First-principles data

r²SCAN run on trigonal Sr4Ta2O9 [P321, trigonal] finished: net magnetic moment = 0.00 μB/atom
GGA-PBE run on hexagonal TaPt3 [P63/mmc, hexagonal] finished: net magnetic moment = 0.00 μB/atom
r²SCAN run on cubic pyrochlore bismuth pyrotitanate finished: net magnetic moment = 0.00 μB/atom
r²SCAN run on rhombohedral Tl2Mn(SeO3)2 [R-3m, rhombohedral] finished: net magnetic moment = 0.00 μB/atom
r²SCAN run on tetragonal Ta4CoIr [I422, tetragonal] finished: net magnetic moment = 0.00 μB/atom
r2SCAN+U run on Na3Mn4Pd8O24 [C2/m] (remark: the magnetic order is undecided) finished: net magnetic moment = 0.38 μB/atom
r²SCAN run on tetragonal copper tungsten sulfide [P-42c, tetragonal] finished: net magnetic moment = 0.00 μB/atom
r²SCAN run on Ti3Ta2Ge3 [P63/mcm] finished: net magnetic moment = 0.00 μB/atom
r2SCAN+D4 run on tetragonal germanium monoarsenide [I4mm, tetragonal] finished: net magnetic moment = 0.00 μB/atom
r2SCANh run on defect chalcopyrite CdAl2S4 [I-4] finished: net magnetic moment = 0.00 μB/atom
r²SCAN run on monoclinic Na4CuAuAs2 [C2/m, monoclinic] finished: net magnetic moment = 0.00 μB/atom
r²SCAN run on tetragonal Ir3CuSn4 [I-42m, tetragonal] finished: net magnetic moment = 0.00 μB/atom
GGA-PBE run on tetragonal CsCaAs [P4/nmm, tetragonal] finished: net magnetic moment = 0.00 μB/atom
r²SCAN run on tetragonal Zr2Co2PbTe [I-42d, tetragonal] finished: net magnetic moment = 0.00 μB/atom
GGA-PBE run on rhombohedral carborundum [R-3, rhombohedral] finished: net magnetic moment = 0.00 μB/atom
r²SCAN run on hexagonal Laves phase HfCr2 finished: net magnetic moment = 0.04 μB/atom
r²SCAN run on trigonal KLiMg2H6 [P-31m, trigonal] finished: net magnetic moment = 0.00 μB/atom
PBE0 run on K2LiInF6 [Fm-3m] finished: net magnetic moment = 0.00 μB/atom
r²SCAN run on trigonal SrSi3N4 [P31c, trigonal] finished: net magnetic moment = 0.00 μB/atom
r²SCAN run on cubic Cu2BeZn [Fm-3m, cubic] finished: net magnetic moment = 0.00 μB/atom
HSE run on hexagonal RbBaYF6 [P-6, hexagonal] finished: net magnetic moment = 0.00 μB/atom
r²SCAN run on orthorhombic Y2Ir5B4 [Cmmm, orthorhombic] finished: net magnetic moment = 0.00 μB/atom
r²SCAN run on rhombohedral BiCu3S3 [R-3, rhombohedral] finished: net magnetic moment = 0.00 μB/atom
vdW-DF-cx run on rhombohedral LuHBr2 [R3m, rhombohedral] finished: net magnetic moment = 0.00 μB/atom
r2SCAN+rVV10 run on alpha-caesium antimony chloride [P-3m1, trigonal] finished: net magnetic moment = 0.00 μB/atom
r2SCAN+rVV10 run on monoclinic La2O(CN2)2 [Pm, monoclinic] finished: net magnetic moment = 0.00 μB/atom
r2SCAN+U run on V5O11 [P-1] finished: net magnetic moment = 0.19 μB/atom
GGA-PBE run on tetragonal cerium fluorosulfide [P4/nmm, tetragonal] finished: net magnetic moment = 0.00 μB/atom
HSE run on Li2Ti2O5 [P4/nmm] finished: net magnetic moment = 0.00 μB/atom
r2SCAN+rVV10 run on orthorhombic RbBrCl2 [Pnma, orthorhombic] finished: net magnetic moment = 0.00 μB/atom
r²SCAN run on rhombohedral LiScTi3O8 [R3m, rhombohedral] finished: net magnetic moment = 0.00 μB/atom
r²SCAN run on tetragonal calcium magnesium tungstate [I4/m, tetragonal] finished: net magnetic moment = 0.00 μB/atom